We ran r²SCAN on Ti at the Σ9 (114)[1-10] symmetric tilt grain boundary in fcc Ir (substituting for Ir 0.8 Å from the boundary plane, one solute atom per 1.25 nm²) (remark: this method missed its lab check) and found that its solute segregation energy, referenced to a substitutional site in bulk Ir (negative values favour segregation) is -0.09 eV.
When the Ir(111)/Si-terminated 3C-SiC(111) coincidence interface containing Sn (solute replacing the most open Ir atom, one per 0.77 nm², 4:3 surface-cell coincidence, 30° rotation, strain on SiC 1.9% and 1.9%) is calculated with r²SCAN (remark: not checked against measurements; an idealized interface, with no sites tried inside the SiC), the solute segregation energy, referenced to a substitutional site in bulk Ir (negative values favour segregation) is -0.72 eV.
When interfacial Ge in the Ir(111)/SiO2(0001) coincidence interface (crystalline SiO2, α-quartz structure, O-terminated) (interfacial solute density of one atom per 0.83 nm², 13:4 surface cells in coincidence at 13.9°, SiO2 side strained by -0.4% and -0.4%) is calculated with GGA-PBEsol (remark: not checked against measurements; an idealized interface, with no sites tried inside the SiO2; the partner has distorted; may depend strongly on the coverage), the energy change on moving the solute from a substitutional site in bulk Ir to the most stable segregation site is -1.76 eV.
When Ta at the coincidence interface of Ir(111) with Ta-terminated WC-type TaN(0001) (interfacial solute density of one atom per 1.02 nm², 16:13 surface cells in coincidence at 13.9°, TaN side strained by 2.7% and 2.7%) is calculated with RPBE (remark: not checked against measurements; an idealized interface, with no sites tried inside the TaN), the energy change on moving the solute from a substitutional site in bulk Ir to the most stable segregation site is 0.11 eV.